DFT results

Mo atom adsorbed on Si-terminated MoSi2(112) (C11b phase), most stable rearrangement of the surface atoms found with 1×1 periodicity; PBEsol + transition-state theory with r2SCAN vibrations (remark: the same calculation in r2SCAN missed its lab check on pure metals' adatoms; a lower path may exist; may depend on the cell's size; uses lower magnetic states in which it wasn't relaxed; this form of the face wouldn't be stable in equilibrium; may not be converged with the cell's size); common logarithm of the surface mass-transport product δD (cm³/s) for diffusion along [11-1] in stoichiometric material at 100 °C -58.9; common logarithm of the surface mass-transport product δD (cm³/s) for diffusion along [11-1] in stoichiometric material at 300 °C -41.2; common logarithm of the surface mass-transport product δD (cm³/s) for diffusion along [11-1] in stoichiometric material at 400 °C -36.3